{"compound": "Pb5Zr4TiO15", "space_group": "Cm", "system": "zirconium antisite on the titanium site, defect formation energy minimized over growth conditions", "method": "r2SCAN with HSE06 band edges", "remark": "further charges may be stable", "formation energy (EF = Eg/2) [eV]": 0.01}
{"compound": "orthorhombic perovskite SrZrO3", "space_group": "Pnma", "system": "chromium dopant on a zirconium site, defect formation energy minimized over growth conditions", "method": "r2SCAN with HSE06 band edges", "formation energy (EF = Eg/2) [eV]": 0.23}